orthorhombic KTlInBr₃ (#44) was studied in hybrid DFT (HSE06) (remark: doubtful: it includes the strain energy of another functional's geometry), where its ΔE_mix vs. Immm KTl₂Br₃ and Immm KIn₂Br₃ equals 0.024 meV atom⁻¹.